Computed values

r²SCAN+rVV10//rev-vdW-DF2 run on SiHBr2* → SiHBr* + Br* on Si-terminated HfSi(210) (b < c < a) (remark: the same calculation in rev-vdW-DF2 missed its lab check) finished: activation barrier from the adsorbed reactant = 0.10 eV
PBEsol ΔSCF on r²SCAN+rVV10 geometries run on OH-terminated anatase TiO2(001) (4.7 terminal OH nm⁻²), surface Ti atom (bonded to 4 O, and to O of the adsorbate; 1.5 Å below the adsorbate-free surface's top heavy atom) beside the adsorbed product of the step OH* + MeOH → OMe* + H2O, coverage 0.78 × 10¹⁴ cm⁻² (remark: the real surface's full reconstruction is left out; the product may have lower forms; less sure for a transition metal in a compound) finished: core-level Ti 2p3/2 binding-energy shift (relative to the substrate's own line) = -0.26 eV
RPBE on r²SCAN geometries run on nickel monosilicide (space group #62), Bi diffusing by the vacancy mechanism, Si sublattice, paired with V_Si, lattice parameters b < a < c (remark: the same calculation in r2SCAN missed its lab check) finished: activation energy of diffusion at a fixed vacancy concentration = 0.69 eV
rev-vdW-DF2 run on Ni(tmeda) adsorbed on Al-terminated NiAl(100), tmeda: tetramethylethylenediamine finished: shortest bond from adsorbate Ni to surface Al = 2.33 Å, shortest bond from adsorbate Ni to surface Ni = 2.68 Å, shortest bond from adsorbate N to surface Al = 2.27 Å, longest C-N bond length within the adsorbate = 1.50 Å, C-C bond length within the adsorbate = 1.53 Å, Ni-N bond length within the adsorbate = 2.04 Å
PBEsol ΔSCF on r²SCAN+rVV10 geometries run on pristine (0001) facet of α-phase Al2O3, N atom (bonded to 2 C and Si, and to Al of the surface; one of 2 alike) of intact adsorbed SiH2(NMe2)2, coverage 0.73 × 10¹⁴ cm⁻² (remark: not checked against measurements; partly dissociated, with a bond stretched by over 18%; a bond of the surface opens) finished: core-level N 1s binding-energy shift (relative to N bonded to 2 C and Si in gaseous SiH2(NMe2)2) = -0.24 eV
rev-vdW-DF2 run on gaseous Ce(C13H28N3)3 (C13H28N3 has SMILES CC(C)N=C([N-]C(C)C)N(C(C)C)C(C)C), corresponding to the crystal of space group P21/c with a primitive cell of 4 formula units finished: dipole moment = 0.68 D, mean Ce-N bond length = 2.528 Å
PBEsol on HSE06 geometries run on monoclinic zirconium oxide, Si–Si complex (Si(Zr)–Si(Zr)), charge -1, spin 1/2, about C1 symmetry, nucleus: Si with 4 O at 1.64 to 1.67 Å, part of the defect, 5.87 Å from the atom with the most spin (remark: this charge is never the stable one) finished: net spin on the atom (in its Voronoi cell) = 0.000 electrons
LAK on r²SCAN geometries run on a-In–Ga–Zn–O with cation ratio In:Ga:Zn = 1:3:6, Ga atom (bonded to 4 O; 3.16 Å from the defect) at interstitial H (charge -1; as H on metal; nearest metals Zn at 1.7 Å, Zn at 1.8 Å, Zn at 1.9 Å, Zn at 2.4 Å and Ga at 3.1 Å) (remark: such values missed their lab check; a learned potential made the glass; usually not the lowest form at this charge; includes a lasting rearrangement of the glass) finished: quadrupole coupling C_Q of ⁷¹Ga = 8.4 MHz
optB88-vdW//rev-vdW-DF2 run on atomic O coadsorbed with acetylacetonate on Mo(110) (acac preadsorbed at 1.7 per nm²), 1.75 nm² cell, acac: acetylacetonate (remark: the same calculation in rev-vdW-DF2 missed its lab check on clean surfaces; the search may have missed a lower arrangement of the layer; the clean surface's cell may differ in width) finished: change in adsorption energy from the clean surface (positive if weaker) = -0.06 eV
DFT-r2SCAN run on amorphous In-Ga-Zn oxide (In:Ga:Zn = 4:1:1), In atom (bonded to 5 O; to 6 O without the defect; 3.47 Å from the defect) at interstitial H (charge -1; as H on metal; nearest metals Zn at 1.7 Å, In at 1.9 Å, In at 3.1 Å, Zn at 3.2 Å and In at 3.2 Å) (remark: such values missed their lab check, which had only other elements; a learned potential made the glass; usually not the lowest form at this charge) finished: quadrupole coupling C_Q of ¹¹⁵In = 240 MHz, field-gradient asymmetry η = 0.80
HSE06 on r²SCAN geometries run on low-density a-InGaZnO4 model with ρ = 4.75 g·cm⁻³, Zn atom (bonded to 4 O; 3.42 Å from the defect) at an O vacancy holding one H (charge -1; as H on metal; the missing O was bonded to 2 In, 1 Ga and 1 Zn; nearest metals In at 1.7 Å, Ga at 2.0 Å, In at 2.4 Å, Zn at 2.7 Å and Zn at 3.4 Å) (remark: such values missed their lab check; a learned potential made the glass; it may ionize in a larger cell; metals trap two of the electrons, and in HSE06 such forms are almost never as stable as charge +1) finished: quadrupole coupling C_Q of ⁶⁷Zn = -30.7 MHz
DFT-HSE06 run on HZO (space group #7), Y–La complex (Y(Hf)–La(Zr)), ordered alloy, ground-state structure in each charge state (remark: the pair may not be bound; not checked against measurements) finished: relaxation volume (charge -2, Fermi level at the valence band top) = 21.7 Å³, relaxation volume (charge -2, Fermi level at the conduction band bottom) = 18.2 Å³, slope of the formation energy with tensile biaxial strain in the (001) plane (charge -2, Fermi level at the valence band top) = -382 meV/%, slope of the formation energy with tensile strain under uniaxial stress along [100] (charge -2, Fermi level at the valence band top) = -62 meV/%